| formula | space group | theory | result |
|---|---|---|---|
| CdPdF6 | R-3 | r2SCAN+rVV10 | shear modulus of elasticity 19 GPa; tensile modulus 50 GPa |
| MnAsO4 | Cmmm | r2SCAN+U | calculated electronic band gap 2.35 eV |
| CaCrO4 | I41/amd | a search for the first decomposition (r2SCAN), in part estimated by learned potentials | energy cost of O2 loss 3.26 eV per molecule; relative mass loss Δm/m0 for the first O2 release step 15.4 % |
| Sr2MnTaO6 | I4/m | DFT-PBE | max. atomic moment 3.11 μ_B; saturation magnetisation μ_0M_s 0.00 T; magnetic energy difference ΔE = E_other − EFM (lowest-energy other order) -14 meV per magnetic atom |